HfO₂ (polar orthorhombic, No. 29) doped with La on 12.5% of cation sites and F on 6.25% of anion sites (stress-free, one Hf₂₈La₄O₆₀F₄ SQS, homogeneous ferroelectric reversal along the tetragonal-mediated path) was studied in r²SCAN+rVV10 (remark: the tetragonal structure is distorted), where its V/N_cation at the transition state equals 35.19 Å^3 and its theoretical band-gap energy (at the transition state) equals 4.8 eV.

Within r²SCAN+rVV10, wurtzite AlN with 8.33% Zn and 8.33% Zr on the cation sublattice ((0001) film, in-plane biaxial strain +2%, a single quasi-random Al₄₀Zn₄Zr₄N₄₈ configuration) is found to have a cell volume divided by the number of cation sites of 22.27 Å^3, a unit-cell c/a ratio of 1.529, a mean wurtzite u value of 0.3922 and an average in-plane normal stress, (σ1 + σ2)/2, tension positive of 7.7 GPa.

Within r²SCAN+rVV10, the noncentrosymmetric orthorhombic Pca2₁ polymorph of HfO₂ (coherent with the (101) plane of the polar phase at +2% biaxial strain, in its own most stable orientation) is found to have a cell volume divided by the number of cation sites of 33.87 Å^3 and an average in-plane normal stress, (σ1 + σ2)/2, tension positive of 7.4 GPa.

Within r²SCAN+rVV10, antipolar orthorhombic (Pbca) ZrO2 with Ca on 3.12% of the cation sites and compensating vacancies on 1.56% of the O sites (clamped to the polar phase's (111) plane at 0% biaxial strain, in its own lowest orientation, one quasi-random Zr31CaO63 cell) is found to have a cell volume divided by the number of cation sites of 33.97 Å^3 and an average in-plane normal stress, (σ1 + σ2)/2, tension positive of 1.2 GPa.

Within r²SCAN+rVV10, Ge-doped antipolar orthorhombic Pbca ZrO₂ with 6.25% of the cation sites occupied by Ge (in-plane lattice fixed to the polar phase's (111) plane at -3% biaxial strain, most stable orientation of this phase, one Zr₃₀Ge₂O₆₄ special quasirandom structure) is found to have a cell volume divided by the number of cation sites of 32.40 Å^3 and an average in-plane normal stress, (σ1 + σ2)/2, tension positive of -10.0 GPa.

wurtzite AlN with In on 33.3% of the cation sites ((0001) film at +2% biaxial strain, one quasi-random Al32In16N48 cell) was studied in r²SCAN+rVV10, where its cell volume divided by the number of cation sites equals 24.42 Å^3, its unit-cell c/a ratio equals 1.560, its mean wurtzite u value equals 0.3859 and its average in-plane normal stress, (σ1 + σ2)/2, tension positive equals 7.3 GPa.

Within r²SCAN+rVV10, wurtzite AlN with 12.5% Zn and 12.5% Ti on the cation sublattice (zero pressure, single Al₃₆Zn₆Ti₆N₄₈ SQS realization, uniform (no nucleation or domain walls) switching through the layered hexagonal structure) is found to have a V/N_cation at the transition state of 20.37 Å^3, an axial ratio c/a at the transition state of 1.297 and a theoretical band-gap energy (at the transition state) of 0.8 eV.

Within r²SCAN+rVV10, Al,Ce-codoped polar orthorhombic (Pca2_1) HfO₂ with Al on 6.25% and Ce on 3.12% of the cation sites and compensating vacancies on 1.56% of the O sites (σ = 0, Hf₂₉Al₂CeO₆₃ SQS (one configuration), lowest path found for P reversal of 32 f.u., no constraint on the path) is found to have a V/N_cation at the transition state of 33.23 Å^3 and a theoretical band-gap energy (at the transition state) of 2.3 eV.